Simulation summary

We ran r2SCAN on hexagonal copper silicide Cu₅Si (space group P6̄2m, no. 189) (uniaxial strain ∥ [112̄0]: -3%, transverse dimensions constant) and found that its lowest optical phonon at the zone centre (negative if imaginary) is 112.3 cm⁻¹.
We ran r2SCAN on tetragonal actinium zinc vanadium nitride AcZn₂VN₄ (space group I4̄2m, no. 121) and found that its static permittivity is 21.4.
We ran DD-PBE0 on CsNaS (space group P4/nmm) and found that its calculated smallest direct gap is 4.293 eV.
When Sn2CuIn (space group P4/mmm) is calculated with PBEsol, the volume is 22.2 Å³ per atom.
When trigonal intermetallic Ta₃W₂Ti (space group P3m1, no. 156) is calculated with PET-MAD-S 1.6 (machine-learned potential), the energy of formation is -0.05 eV per atom.
We ran PET-OMat-S (machine-learned potential) on BaSnSSe (space group Pmm2) and found that its volume is 32.9 Å³ per atom.
We ran TPSS on cubic Si₄C₃Ge (space group P4̄3m, no. 215) (ε_biax = +1% in the (001) plane) and found that its calculated band gap is 0.00 eV.
When cubic intermetallic MgRhPdZn (space group F4̄3m, no. 216) is calculated with PBEsol, the elastic Debye temperature is 383.8 K.
We ran PET-OMAD-S (machine-learned potential) on tetragonal lead sulfide PbS₂ (space group I4/mcm, no. 140) (+3.6% strain applied along the [100] axis) and found that its volume is 23.2 Å³ per atom.
We ran r2SCAN on rhombohedral Sn₂Ge₃SiN₈ (space group R3m, no. 160) (-1.5% strain applied along the [0001] axis) and found that its energy relative to the unstrained cell is 3.311 meV/atom and its uniaxial stress, positive in tension is -6.630 GPa.
When tetragonal rubidium calcium fluoride Rb₂CaF₄ (space group I4/mmm, no. 139) is calculated with PET-MAD-S 1.6 (machine-learned potential), the lowest optical phonon at the zone centre (negative if imaginary) is 58.49 cm⁻¹.
We ran revPBE0 on trigonal yttrium scandium aluminum nitride Y₃Sc₂AlN₆ (space group P3m1, no. 156) and found that its calculated band gap is 1.69 eV.
When Ni2In3 (space group P-3m1) is calculated with PBEsol, the density of states within about 0.2 eV of the Fermi level is 0.350 states/eV per atom, the Drude plasma energy (mean over directions) is 5.160 eV, the Drude plasma energy (in the basal plane) is 5.520 eV, the Drude plasma energy (along c) is 4.351 eV, the resistivity times mean free path, ρλ (mean over directions) is 14.14 10⁻¹⁶ Ω m² and the resistivity times mean free path, ρλ (in the basal plane) is 12.59 10⁻¹⁶ Ω m².
When monoclinic Lu₂Ga₂P₂SbAs (space group P2, no. 3) is calculated with r2SCAN, the calculated band gap is 0.00 eV.
When tetragonal In₄NAs₂Bi (space group I4̄, no. 82) is calculated with HSE06, the calculated band gap is 0.00 eV.
We ran r2SCAN on hexagonal indium vanadium selenide InVSe₂ (space group P6̄m2, no. 187) (sheared by +2.25% between the [0001] and [11̄00] axes) and found that its mean distance to the nearest neighbour is 2.594 Å, its shortest distance from Se to its first shell of neighbours is 2.467 Å and its longest distance from Se to its first shell of neighbours is 2.471 Å.